At the r2SCAN level, the tetragonal polymorph of Hf$_{0.5}$Zr$_{0.5}$O$_2$ (P42/nmc) with 12.5% of its cation sites taken by Ga and 12.5% by Nb (stress-free, one quasi-random Hf12Zr12Ga4Nb4O64 cell) (remark: not checked against measurements; the tetragonal cell is distorted, and is tetragonal only on average) shows an orientationally averaged ε$_∞$ of 4.92.